DFT results

SevenNet-l3i5 (machine-learned potential) run on trigonal Ga3BN2P2 (P3m1) finished: c44 = 26.71 GPa, ν_VRH = 0.340, HV (empirical estimate) = 4.947 GPa, isotropic aggregate VP = 5.351 km/s, transverse elastic wave velocity in the polycrystal = 2.632 km/s, Debye temperature from elastic constants = 368.6 K